GGA-PBEsol run on Cs3H2F (space group Immm), (001) surface, 6.5 Å film finished: surface energy = 0.25 J/m²
r2SCAN+SOC run on Ta₃Ag₂(110) slab (space group I4/mmm, #139), film thickness 4.7 Å finished: work function = 4.38 eV